Computed values

Ga₆Zr₂Sc (space group P6/mmm) was studied in r2SCAN meta-GGA, where its Zr quadrupolar coupling magnitude equals 7.32 MHz, its maximum zirconium nuclear quadrupole resonance (NQR) frequency equals 2.19 MHz, its principal EFG component Vzz at the Ga site equals 0.59 ×10²¹ V/m², its asymmetry parameter of the electric field gradient at Ga equals 0.22, its Ga quadrupolar coupling magnitude equals 2.46 MHz and its maximum gallium nuclear quadrupole resonance (NQR) frequency equals 1.24 MHz. Within r2SCAN meta-GGA, Sr2MnPt3Ge4 (space group P-4m2) is found to have a Mn quadrupolar coupling magnitude of 13.7 MHz and a maximum manganese nuclear quadrupole resonance (NQR) frequency of 4.10 MHz. Within r2SCAN meta-GGA, MnB (space group Cmcm) is found to have a B quadrupolar coupling magnitude of 0.086 MHz and a maximum boron nuclear quadrupole resonance (NQR) frequency of 0.045 MHz. Within r2SCAN meta-GGA, Al₄GaAg₃Ba₂ (space group P-4m2) is found to have a Ga quadrupolar coupling magnitude of 19.1 MHz and a maximum gallium nuclear quadrupole resonance (NQR) frequency of 9.57 MHz. GaZnIrSr (space group R3m) was studied in r2SCAN meta-GGA, where its Zn quadrupolar coupling magnitude equals 29.2 MHz, its maximum zinc nuclear quadrupole resonance (NQR) frequency equals 8.77 MHz, its principal EFG component Vzz at the Ga site equals 14.7 ×10²¹ V/m², its asymmetry parameter of the electric field gradient at Ga equals 0.00, its Ga quadrupolar coupling magnitude equals 60.7 MHz and its maximum gallium nuclear quadrupole resonance (NQR) frequency equals 30.3 MHz. Within r2SCAN+U, CuCaF₄ (space group I4₁/a) is found to have a Cu quadrupolar coupling magnitude of 121 MHz, a maximum copper nuclear quadrupole resonance (NQR) frequency of 60.4 MHz, a principal EFG component Vzz at the F site of 8.58 ×10²¹ V/m² and an asymmetry parameter of the electric field gradient at F of 0.32. Mo₆LuS₈ (space group R-3) was studied in r2SCAN meta-GGA, where its Mo quadrupolar coupling magnitude equals 2.05 MHz and its maximum molybdenum nuclear quadrupole resonance (NQR) frequency equals 0.575 MHz. Within r2SCAN+U+rVV10, VAgCs₂Br₆ (space group Fm-3m) is found to have a Br quadrupolar coupling magnitude of 199 MHz and a maximum bromine nuclear quadrupole resonance (NQR) frequency of 99.9 MHz. Within r2SCAN meta-GGA, Zn₅NiHf (space group P4/mmm) is found to have a Ni quadrupolar coupling magnitude of 1.36 MHz and a maximum nickel nuclear quadrupole resonance (NQR) frequency of 0.682 MHz. Within r2SCAN meta-GGA, Zn₂YBaGe₂ (space group P-3m1) is found to have a Ge quadrupolar coupling magnitude of 7.54 MHz and a maximum germanium nuclear quadrupole resonance (NQR) frequency of 1.26 MHz. ZnMoTi₂ (space group P4/mmm) was studied in r2SCAN meta-GGA, where its Mo quadrupolar coupling magnitude equals 4.50 MHz, its maximum molybdenum nuclear quadrupole resonance (NQR) frequency equals 1.35 MHz, its principal EFG component Vzz at the Zn site equals -3.68 ×10²¹ V/m², its asymmetry parameter of the electric field gradient at Zn equals 0.00, its Zn quadrupolar coupling magnitude equals 10.9 MHz and its maximum zinc nuclear quadrupole resonance (NQR) frequency equals 3.26 MHz. Within r2SCAN+U, Mn₂La₂O₇ (space group Fd-3m) is found to have a Mn quadrupolar coupling magnitude of 13.8 MHz and a maximum manganese nuclear quadrupole resonance (NQR) frequency of 4.14 MHz. Within r2SCAN meta-GGA, Zr₂MgAs₂ (space group P4/mbm) is found to have a Zr quadrupolar coupling magnitude of 40.7 MHz, a maximum zirconium nuclear quadrupole resonance (NQR) frequency of 10.9 MHz, a principal EFG component Vzz at the As site of 5.81 ×10²¹ V/m², an asymmetry parameter of the electric field gradient at As of 0.40, an As quadrupolar coupling magnitude of 43.7 MHz and a maximum arsenic nuclear quadrupole resonance (NQR) frequency of 22.4 MHz. CrCu₆O₈ (space group Pm-3) was studied in r2SCAN+U, where its Cr quadrupolar coupling magnitude equals 2.97 MHz, its maximum chromium nuclear quadrupole resonance (NQR) frequency equals 1.48 MHz, its principal EFG component Vzz at the O site equals 1.63 ×10²¹ V/m², its asymmetry parameter of the electric field gradient at O equals 0.65, its O quadrupolar coupling magnitude equals 1.01 MHz and its maximum oxygen nuclear quadrupole resonance (NQR) frequency equals 0.283 MHz. KNbO(SeO3)2 (space group Cmc21) was studied in r2SCAN+rVV10, where its Nb quadrupolar coupling magnitude equals 56.3 MHz, its maximum niobium nuclear quadrupole resonance (NQR) frequency equals 9.37 MHz, its principal EFG component Vzz at the Se site equals -40.0 ×10²¹ V/m² and its asymmetry parameter of the electric field gradient at Se equals 0.37. Within r2SCAN meta-GGA, CoNi₂Te₂ (space group Ibam) is found to have a Co quadrupolar coupling magnitude of 6.74 MHz, a maximum cobalt nuclear quadrupole resonance (NQR) frequency of 1.44 MHz, a principal EFG component Vzz at the Te site of 7.59 ×10²¹ V/m² and an asymmetry parameter of the electric field gradient at Te of 0.36.